Computed values

At the r2SCAN level, orthorhombic ordered Zr<sub>0.5</sub>Ti<sub>0.5</sub>Si (Pmc2<sub>1</sub>) shows a density of 4.969 g/cm³, a mean distance to the nearest neighbour of 2.538 Å, a lattice constant a of 3.717 Å, a lattice constant b of 5.170 Å, a lattice constant c of 6.793 Å and a shortest distance from Ti to another atom of 2.661 Å.

At the PBEsol level, B2 MgAu shows a density of 10.62 g/cm³, a mean distance to the nearest neighbour of 2.822 Å, a lattice constant a of 3.258 Å and a mean distance from the Mg site to its 12 nearest neighbours of 2.967 Å. As measured, it has a = 3.266 Å (CsCl type (B2)).

According to r2SCAN, Hf5ZrO6 (P-6) has a density of 11.93 g/cm³, a mean distance to the nearest neighbour of 2.161 Å, a lattice constant a of 5.225 Å, a lattice constant c of 6.356 Å, a mean distance from Zr to its 3 nearest neighbours of 2.264 Å and a mean distance from Hf to its 3 nearest neighbours of 2.191 Å.

At the HSE06 level, YLiSTe (R-3m) shows a density of 4.266 g/cm³, a mean distance to the nearest neighbour of 2.728 Å, a lattice constant a of 4.505 Å, a lattice constant c of 33.95 Å and a mean distance from the Li site to its 4 nearest neighbours of 2.773 Å.

According to PBEsol, orthorhombic Bi<sub>2</sub>O<sub>3</sub> (Fdd2) has a density of 6.534 g/cm³, a mean distance to the nearest neighbour of 2.140 Å, a lattice constant a of 3.590 Å, a lattice constant b of 22.12 Å, a lattice constant c of 11.93 Å and a mean distance from the Bi site to its 3 nearest neighbours of 2.145 Å. When Bi2O3 (α (bismite), P21/c) is measured, the density is 9.371 g/cm³ (298 K, X-ray density).

According to r2SCAN, tetragonal ordered Hf<sub>0.5</sub>Zr<sub>0.5</sub>Ag<sub>5</sub> (I4/mmm) has a density of 10.33 g/cm³, a mean distance to the nearest neighbour of 2.900 Å, a lattice constant a of 4.217 Å, a lattice constant c of 24.37 Å, a mean distance from Zr to its 12 nearest neighbours of 3.002 Å and a mean distance from Hf to its 12 nearest neighbours of 3.002 Å.

At the r2SCAN level, monoclinic NbNO (C2/m) shows a density of 5.030 g/cm³, a mean distance to the nearest neighbour of 1.925 Å, a lattice constant a of 13.06 Å, a lattice constant b of 3.851 Å, a lattice constant c of 6.778 Å and a β of the conventional cell of 107.8 °.

At the r2SCAN level, monoclinic AlGa<sub>5</sub>NP<sub>5</sub> (Cm) shows a density of 4.033 g/cm³, a mean distance to the nearest neighbour of 2.225 Å, a lattice constant a of 19.45 Å, a lattice constant b of 3.758 Å, a lattice constant c of 6.505 Å and a β of the conventional cell of 109.5 °.

According to r2SCAN+rVV10, rhombohedral In<sub>2</sub>S<sub>2</sub>Te (R3m) has a density of 5.556 g/cm³, a mean distance to the nearest neighbour of 2.713 Å, a lattice constant a of 3.910 Å and a mean distance from the In site to its 6 nearest neighbours of 2.765 Å.

According to r2SCAN, orthorhombic Mg<sub>2</sub>Sc (Cmcm) has a density of 2.257 g/cm³, a mean distance to the nearest neighbour of 3.035 Å, a lattice constant a of 4.745 Å, a lattice constant b of 12.09 Å, a lattice constant c of 4.798 Å and a mean distance from the Mg site to its 8 nearest neighbours of 3.115 Å.

According to r2SCAN, orthorhombic Al<sub>3</sub>BAs<sub>4</sub> (Amm2) has a density of 3.951 g/cm³, a mean distance to the nearest neighbour of 2.281 Å, a lattice constant a of 3.856 Å, a lattice constant b of 7.747 Å, a lattice constant c of 11.02 Å and a mean distance from As to its nearest neighbour of 2.241 Å.

At the PBEsol level, Sr2Au3Ga (Pmm2) shows a density of 9.420 g/cm³, a mean distance to the nearest neighbour of 2.815 Å, a lattice constant a of 4.041 Å, a lattice constant b of 4.572 Å, a lattice constant c of 7.974 Å and a mean distance from the Sr site to its 12 nearest neighbours of 3.335 Å.

At the PBEsol level, rhombohedral PbBeSSe (R3m) shows a density of 5.625 g/cm³, a mean distance to the nearest neighbour of 2.409 Å, a lattice constant a of 3.621 Å, a lattice constant c of 25.53 Å and a mean distance from the Be site to its 6 nearest neighbours of 2.858 Å.

At the HSE06 level, CaMg2VO4 (Cmmm) (remark: not the ground state) shows a density of 3.966 g/cm³, a mean distance to the nearest neighbour of 2.171 Å, a lattice constant a of 6.173 Å, a lattice constant b of 8.806 Å, a lattice constant c of 3.137 Å and a mean distance from Mg to its 6 nearest neighbours of 2.202 Å.

According to r2SCAN, tetragonal ZnRhCuTa (I-4m2) has a density of 12.07 g/cm³, a mean distance to the nearest neighbour of 2.659 Å, a lattice constant a of 4.084 Å, a lattice constant c of 6.811 Å and a mean distance from the Cu site to its 12 nearest neighbours of 2.735 Å.

According to r2SCAN, rhombohedral LaKSSe (R3m) has a density of 3.900 g/cm³, a mean distance to the nearest neighbour of 3.044 Å, a lattice constant a of 4.363 Å, a lattice constant c of 22.40 Å and a mean distance from the K site to its 6 nearest neighbours of 3.313 Å.

At the r2SCAN level, Rb5AgC2O6F2 (Pm) shows a density of 3.969 g/cm³, a mean distance to the nearest neighbour of 1.942 Å, a lattice constant a of 7.476 Å, a lattice constant b of 5.868 Å, a lattice constant c of 7.559 Å and a β of the conventional cell of 119.0 °.

According to r2SCAN, tetragonal NaHS (I4/m) has a density of 1.784 g/cm³, a mean distance to the nearest neighbour of 1.864 Å, a lattice constant a of 7.306 Å, a lattice constant c of 7.823 Å and a mean distance from the Na site to its 4 nearest neighbours of 2.884 Å. As measured, NaHS (rhombohedral, R-3m) has a density of 1.79 g/cm³.

At the r2SCAN level, alpha-Sn (Fd-3m) ((001) biaxial strain, ε = +2.4%) shows a density of 5.431 g/cm³, a mean distance to the nearest neighbour of 2.869 Å, a shortest distance from Sn to its first shell of neighbours of 2.869 Å, a longest distance from Sn to its first shell of neighbours of 2.869 Å and a strain normal to the (001) plane of -2.271 %. Experiment gives unstrained Sn (grey tin, Fd-3m) a density of 5.75 g/cm³ (293 K).

According to r2SCAN, tetragonal GaPt<sub>2</sub>Mg (P4/mmm) has a density of 13.47 g/cm³, a mean distance to the nearest neighbour of 2.720 Å, a lattice constant a of 4.061 Å, a lattice constant c of 3.620 Å and a mean distance from the Ga site to its 12 nearest neighbours of 2.771 Å.

According to r2SCAN, orthorhombic ordered In<sub>0.5</sub>Ga<sub>0.5</sub>As (Cmmm) has a density of 5.150 g/cm³, a mean distance to the nearest neighbour of 2.506 Å, a lattice constant a of 9.966 Å, a lattice constant b of 10.41 Å, a lattice constant c of 4.156 Å and a mean distance from In to its 4 nearest neighbours of 2.636 Å.

According to PBEsol, hexagonal LiO (P-6m2) has a density of 2.323 g/cm³, a mean distance to the nearest neighbour of 1.789 Å, a lattice constant a of 3.108 Å, a lattice constant c of 3.921 Å and a shortest distance from Li to another atom of 1.950 Å. In experiments on LiO (hexagonal, P63/mmc), the density is 2.31 g/cm³ (298 K).

At the r2SCAN level, orthorhombic NiZn<sub>3</sub>Sr<sub>2</sub>Si<sub>4</sub>N<sub>2</sub> (C222) shows a density of 4.867 g/cm³, a mean distance to the nearest neighbour of 2.127 Å, a lattice constant a of 5.652 Å, a lattice constant b of 12.26 Å, a lattice constant c of 5.617 Å and a mean distance from Ni to its 4 nearest neighbours of 2.293 Å.

At the r2SCAN level, trigonal MgBaAsH (P3m1) shows a density of 4.391 g/cm³, a mean distance to the nearest neighbour of 2.277 Å, a lattice constant a of 4.501 Å, a lattice constant c of 5.121 Å and a mean distance from the As site to its 3 nearest neighbours of 2.632 Å.

According to r2SCAN, cubic NiRhP (F-43m) has a density of 8.278 g/cm³, a mean distance to the nearest neighbour of 2.324 Å, a lattice constant a of 5.366 Å and a mean distance from the Rh site to its 4 nearest neighbours of 2.324 Å.

At the r2SCAN level, orthorhombic ZnRhCa (Imma) shows a density of 6.438 g/cm³, a mean distance to the nearest neighbour of 2.756 Å, a lattice constant a of 5.264 Å, a lattice constant b of 5.672 Å, a lattice constant c of 7.200 Å and a mean distance from the Rh site to its 6 nearest neighbours of 2.707 Å.

According to r2SCAN, WRu5Al4 (P4/mmm) has a density of 9.742 g/cm³, a mean distance to the nearest neighbour of 2.587 Å, a lattice constant a of 2.994 Å, a lattice constant c of 15.15 Å and a mean distance from the W site to its 8 nearest neighbours of 2.644 Å.

At the r2SCAN level, rhombohedral Al (R-3m) shows a density of 1.913 g/cm³, a lattice constant c of 19.31 Å and a mean distance from Al to its 6 nearest neighbours of 2.683 Å. Experimentally, Al (phase not stated) has a density of 2.7 g/cm³ (4.2 K, 99.7% purity).

At the r2SCAN level, tetragonal ordered TiNiGe<sub>0.5</sub>Si<sub>0.5</sub> (P4mm) shows a density of 6.402 g/cm³, a mean distance to the nearest neighbour of 2.440 Å, a lattice constant a of 3.622 Å, a lattice constant c of 6.204 Å and a mean distance from the Ti site to its 13 nearest neighbours of 2.864 Å.

According to HSE06, monoclinic ordered CdPbSe<sub>0.5</sub>S<sub>1.5</sub> (C2) has a density of 7.029 g/cm³, a mean distance to the nearest neighbour of 2.786 Å, a lattice constant a of 13.43 Å, a lattice constant b of 4.094 Å, a lattice constant c of 7.122 Å and a β of the conventional cell of 100.6 °.

At the r2SCAN level, orthorhombic CuRu<sub>5</sub>MoW (Amm2) shows a density of 12.78 g/cm³, a mean distance to the nearest neighbour of 2.654 Å, a lattice constant a of 4.317 Å, a lattice constant b of 5.460 Å, a lattice constant c of 9.355 Å and a mean distance from the Cu site to its 12 nearest neighbours of 2.683 Å.

At the r2SCAN level, orthorhombic ZrSe (Cmcm) shows a density of 7.074 g/cm³, a mean distance to the nearest neighbour of 2.755 Å, a lattice constant a of 3.521 Å, a lattice constant b of 6.109 Å, a lattice constant c of 7.428 Å and a mean distance from the Zr site to its 8 nearest neighbours of 2.946 Å.